First-principles data

Ir(100) with adsorbed OH; rev-vdW-DF2 (remark: this method missed its lab check); E_f (vs. H2O(g), H2(g)): -0.36 eV
near-interfacial interstitial C in a stack of nitrided SiO2 on the polar faces of 4H-SiC, 5.5 Å into the amorphous SiO2 from interface 1, the Si face, (0001), of 4H-SiC against nitrided SiO2, bonded to 1 O + 1 Si at charge +2, bonded to 1 O + 2 Si at charge -1, Fermi level at the VBM of 4H-SiC, against graphite; HSE06 (remark: one site in one model; includes a wider rearrangement of the stack; the defect moves or rebonds away from this site; not checked against measurements); ΔHf (q = -1): 7.15 eV
CH2CH(CH2)NH2 adsorbate on NiAl(100), Al-terminated; optB88-vdW//rev-vdW-DF2 (remark: the same calculation in rev-vdW-DF2 missed its lab check); ΔE_form with CH4, NH3 and H2 gases as the energy reference: 0.36 eV